Simulation summary

When In4SbP3 (space group P-43m) is calculated with DFT (PBEsol), the V/N is 27.6 A^3/atom.
When orthorhombic ordered W0.5Mo0.5O3 (space group Pmm2, #25) (uniaxially strained by -0.75% along [001]) is calculated with DFT-LDA, the V/N is 13.5 A^3/atom.